Simulation summary

Sr3Cu2O5 in Immm, (110) surface, ending in half a plane of O over Sr3Cu2O3, from the bulk band edges by DFT (r2SCAN) → ionization energy 4.50 eV
Na2ZnB6O11(110) in C2/c, monoclinic, terminated by O over Na, O, B, BO and NaBO2, from the bulk band edges by hybrid DFT (HSE06) → ionization energy 7.26 eV
K5AuP2(10-10) in P6_3/mmc, hexagonal, terminated by half a layer of K over K3AuP2, from the bulk band edges by hybrid DFT (HSE06) → ionization energy 1.98 eV
triclinic Ca5(AsO4)3F apatite(001), terminated by CaF over As, from the bulk band edges by DFT (r2SCAN) → ionization energy 6.57 eV
HfZr3O8 in P-1, (102) surface, ending in 4 O over 2 O, from the bulk band edges by DFT (r2SCAN) → ionization energy 6.22 eV
ZnScInSe3(041) in Cmcm, orthorhombic, terminated by half a layer of ScSe4 over In, from the bulk band edges by hybrid DFT (HSE06) → ionization energy 5.00 eV
Ba3Sc4O9(0001) in R-3, rhombohedral, terminated by Sc over 3 O, from the bulk band edges by DFT (r2SCAN) → ionization energy 2.37 eV
CaV2O6·4H2O(011) in P-1, triclinic, terminated by H over H (out of OH), OH2 (out of O2H2), O (out of O2H2), H, O (out of OH), OH and Ca, from the bulk band edges by hybrid DFT (HSE06) → ionization energy 6.81 eV
MgIn2N2 in R-3m, (0001) surface, ending in In over N, from the bulk band edges by hybrid DFT (HSE06) → ionization energy 5.47 eV
Gd3CI3(10-1) in P2_1/m, monoclinic, terminated by 2 I over Gd, from the bulk band edges by r2SCAN+rVV10 → ionization energy 3.63 eV
Cu2MoO4(110) in Fddd, orthorhombic, terminated by O over Cu2MoO2, from the bulk band edges by hybrid DFT (HSE06) → ionization energy 6.59 eV
Ag2InAlTe4(110) in I-4, tetragonal, terminated by AgAlTe2 over Te, from the bulk band edges by hybrid DFT (HSE06) → ionization energy 5.62 eV